compound & system & theory & remark & stable charge from the valence band maximum to the conduction band minimum of Si$_{0.5}$Ge$_{0.5}$ [e] \\
\hline
SiO$_{2}$ on Si$_{0.5}$Ge$_{0.5}$(001) pseudomorphic to Si & Si dangling bond (backed by two Si and one Ge, a model of the Pb1 centre) with added H near the interface, 1.0 Å into the Si0.5Ge0.5 from interface 1 & HISS & one site in one model; shallow levels aren't counted; a lower structure may be missing & 0.00 \\